{"compound": "gaseous trimethylaluminium dimer (Al2Me6)", "system": "C atom (bonded to 3 H and Al; one of 4 alike), isolated molecule", "method": "r²SCAN+rVV10", "length of the C–H bond [Å]": 1.09, "length of the C–Al bond [Å]": 1.96}
{"compound": "Cl-terminated Si0.5Ge0.5(100)-(2×1) with one Cl per dimer atom", "system": "etch step (*Ge)2(*SiCl)GeCl + HCl(g) → (*Ge)2GeCl2 + *SiHCl (HCl breaking the Ge-Si dimer bond), reactant geometry at Ge: r(Ge–Cl) = 2.16, r(Ge–Ge) = 2.44 and 2.45, r(Ge–Si) = 2.47 Å, scissile bond 2.47 Å, A_cell = 1.22 nm²", "method": "transition-state theory on r²SCAN+rVV10", "remark": "this method missed its lab check on barriers; one random arrangement of the alloy", "log₁₀[r(1 Torr, 25 °C)/s⁻¹] for reaction from the gas phase (r per free site)": -21.5, "log₁₀[r(1 Torr, 250 °C)/s⁻¹] for reaction from the gas phase (r per free site)": -11.1, "log₁₀[r(1 Torr, 600 °C)/s⁻¹] for reaction from the gas phase (r per free site)": -5.4, "log10 of the rate constant in s⁻¹ for reaction from the adsorbed state at 25 °C": -15.0, "log10 of the rate constant in s⁻¹ for reaction from the adsorbed state at 250 °C": -3.7}